Within r2SCAN, tetragonal AcSn₃ [I4/mmm] is found to have a formation energy per atom of -0.48 eV per atom.

tetragonal SrLaAlTiO₆ [P4mm] was studied in HSE06, where its formation energy per atom equals -3.34 eV per atom.

ScPtP [Pnma] was studied in r2SCAN, where its formation energy per atom equals -1.35 eV per atom.

tetragonal SrAl₂Ge₂ [I4/mmm] was studied in r2SCAN, where its formation energy per atom equals -0.41 eV per atom.